DFT results

* Y₂Pd₃Al₅ (space group Ibam): r²SCAN unscreened Drude plasma energy 2.59 eV, lowest of the three principal unscreened plasma energies 2.12 eV, energy of the lowest-lying plasmon 14.71 eV, quasi-static Q_LSPR (−ε1/ε2) at 633 nm 0.15, absorptance averaged over the solar spectrum in the opaque limit 43 %, visible light transmittance of a 10 nm film 32 %
* CaPtIn₄ (space group Cmcm): r²SCAN bulk resistivity times mean free path along the axis where the product is largest 23.3 ×10⁻¹⁶ Ω m²
* CsSrInBr₆ (space group P312): r2SCAN+rVV10 energy above the convex hull 74 meV atom⁻¹, crystal binding energy relative to isolated atoms 3.26 eV per atom, crystal density 3.64 g/cm^3
* Zr₃Sn (space group Cmcm): r²SCAN C_abs/V of a small sphere in water (400–700 nm) 15 μm²/μm³, C_abs/V of a small sphere in water (700–1350 nm) 5.2 μm²/μm³
* La₄Ni₃RuSi₄ (space group P4̄m2): HSE06 calculated VBM–CBM gap 0.0 eV
* LaScCo4B4 (space group P4/mmm): r²SCAN C11 332 GPa, C12 113 GPa, C13 106 GPa, C33 227 GPa, C44 86.4 GPa, C66 159 GPa
* Rh2SeSCl2 (space group Cm): r2SCAN+rVV10 atomic volume 20 Å³ per atom
* La₆Pt₅ (space group C2/m): r²SCAN C_abs/V of a small sphere in water (400–700 nm) 25 μm²/μm³, C_abs/V of a small sphere in water (700–1350 nm) 4.7 μm²/μm³
* HfAgB (space group Cmcm): r²SCAN bulk modulus K 169 GPa
* Ca₂Pt₃Si₅ (space group Ibam): r²SCAN ε′(633 nm) -2.0, imaginary part of the relative permittivity at 633 nm 13
* MnSn₃Te₄ (space group Cmmm): HSE06 calculated VBM–CBM gap 0.0 eV
* NiHg₄ (space group Im3̄m): r²SCAN ε′(633 nm) -6.9, imaginary part of the relative permittivity at 633 nm 19